DFT results

Within HSE06, AuNiO₂ (#194) (using the AuRhO₂ cell parameters) is found to have a lowest optical phonon at the zone centre (negative if imaginary) of -496.7 cm⁻¹.

BeCu₂BrCl₃ (#8) (ε_biax = -2.4% in the (010) plane) was studied in GFN1-xTB (tight binding), where its lowest optical phonon at the zone centre (negative if imaginary) equals 63.75 cm⁻¹.

Within PET-OMAD-S+D3(BJ) (machine-learned potential), Bi₄Te₃S₃ (#31) (+0.75% [010]/[100] shear strain) (remark: doubtful: it relaxed to a cell whose proportions differ from the given one's by over 8%) is found to have a lowest optical phonon at the zone centre (negative if imaginary) of 21.66 cm⁻¹.

Within PBEsol, Al₂ZrO₅ (#63) (ε_biax = +1% in the (001) plane) is found to have a lowest optical phonon at the zone centre (negative if imaginary) of 93.14 cm⁻¹, a mean electronic relative permittivity of 3.711 and a long-wavelength refractive index (mean over directions) of 1.927.

Within PBEsol, YCu (#194) is found to have a lowest optical phonon at the zone centre (negative if imaginary) of 33.06 cm⁻¹.

Within PET-OMat-S (machine-learned potential), Cd₄HgS₃Te₂ (#160) (+4.5% [112̄0]/[11̄00] shear strain) is found to have a lowest optical phonon at the zone centre (negative if imaginary) of 19.35 cm⁻¹.

Within r2SCAN, antiperovskite Gd₃AlC is found to have a lowest optical phonon at the zone centre (negative if imaginary) of 65.28 cm⁻¹.

FePtNi10 (C2/m) was studied in r2SCAN, where its lowest optical phonon at the zone centre (negative if imaginary) equals 113.7 cm⁻¹.